According to PET-MAD-S 1.6+D3(BJ) (machine-learned potential), Al_Ga (next to 2 As and 2 Se) in AgGa₃As₂Se₂ in P4̄m2 (1 of 12 replaced) has a substitution energy of -0.53 eV. According to BEEF-vdW, the (100) surface of LaCuIrGe2 in I-4m2 (6.3 Å film) (remark: doubtful: it includes the strain energy of another functional's geometry) has a specific surface energy of 1.15 J m-2. According to DFT-PBEsol, ordered Al₀.₅Ga₀.₅P₀.₅Sb₀.₅ in Pm has a theoretical energy band gap of 0.00 eV. According to DFT (r2SCAN), a neutral Sb-on-Te antisite in AuSbTe2 in Cmmm (32-atom cell, from the pure elements) (remark: doubtful) has a defect formation enthalpy ΔH_f of -0.11 eV.